Computed values

Compound	Symmetry	Case	Method	Result	experimental value
vanadium niobium selenide (VNbSe4)	P-6m2, No. 187	ε_biax = +1.6% in the (0001) plane, all other strains zero	PBE+D3(BJ)	N(E) within ~0.2 eV of EF 0.581 states/eV per atom; degree of spin polarisation around EF -17.76 %; maximum local spin moment 0.930 μ_B; energy difference ΔE with respect to the unstrained lattice 5.514 meV atom⁻¹; avg. in-plane stress (+ = tension) 2.888 GPa	-
ordered Ge0.5Si0.5O2	P21, No. 4	ε = +3% along [100], all other strain components zero	HSE06@PBE	computed band gap Eg 5.88 eV	-
C	Fmmm	+3% shear strain between [010] and [001]	HSEsol	computed band gap Eg 0.00 eV	unstrained C (phase not stated): band gap 5.4 eV
Sr4MgTi3O10	I-4m2	-	TPSS	N(E) within ~0.4 eV of EF 0.290 states/eV per atom	-